DFT results

Compound & System & Method & Remark & C 1s binding energy (referenced to the vacuum level of the adsorbate-free surface, calibrated to one measured line) [eV] \\
\hline
hydroxylated α-Al2O3(0001) surface with 15.3 bridging OH groups per nm² & C atom (in C5H5Ni; bonded to H, 2 C and Ni; one of 5 alike) of the adsorbed product of the step O-H* + NiCp2 → O-Ni(C5H5)* + CpH, surface concentration Γ = 0.73 nm⁻² & PBEsol ΔSCF on r²SCAN+rVV10 geometries & its lab check passed, but had no case like this; the product may have lower forms & 288.62 \\
α-cristobalite SiO2(101) with 4.9 single silanols per nm² & C atom (in a molecule with no bond to the surface; bonded to H, 2 C and Ir; C-C 1.43 to 1.52 Å, C-Ir 2.12 Å; one of 4 alike) of intact adsorbed (1,5-cyclooctadiene)(ethylcyclopentadienyl)iridium, coverage 0.61 per nm² & r²SCAN ΔSCF on r²SCAN+rVV10 geometries & its lab check passed, but had no case like this & 289.47 \\